DFT results

Mn2ScO4 (space group Imma) by HSE06 => calculated least direct gap 2.36 eV
Tl4SeI2 (space group Pbam) by r2SCAN+rVV10 => calculated least direct gap 1.32 eV, calculated band gap with spin-orbit coupling 0.91 eV
CsRb3Br4 (space group Pm-3m) by HSE06 => calculated least direct gap 5.39 eV, calculated band gap with spin-orbit coupling 5.23 eV, calculated least direct gap with spin-orbit coupling 5.23 eV
C16H38N4O4 (space group P-1) by HSE06 => calculated least direct gap 7.16 eV, calculated band gap with spin-orbit coupling 7.14 eV
Lu2MoO6 (space group C2/c) by HSE06 => calculated least direct gap 3.19 eV, calculated band gap with spin-orbit coupling 3.12 eV
Na8P8O24·6H2O (space group P-1) by HSE06 => calculated least direct gap 6.81 eV, calculated band gap with spin-orbit coupling 6.77 eV
CsRb2V3F12 (space group P-1) by HSE06 => calculated least direct gap 3.33 eV
Sr2Cu2FeAlO7 (space group Ima2) by HSE06 => calculated least direct gap 3.57 eV
C10H4F2O2S (space group Pnma) by HSE06 => calculated least direct gap 4.60 eV, calculated band gap with spin-orbit coupling 4.33 eV
Cs2PdSe2 (space group Immm) by HSE06 => calculated least direct gap 2.39 eV, calculated band gap with spin-orbit coupling 1.89 eV
LiAgCl4 (space group C2/c) by r2SCAN+rVV10 => calculated least direct gap 0.95 eV
BaSeO4 (space group Pnma) by HSE06 => calculated least direct gap 6.20 eV, calculated band gap with spin-orbit coupling 6.16 eV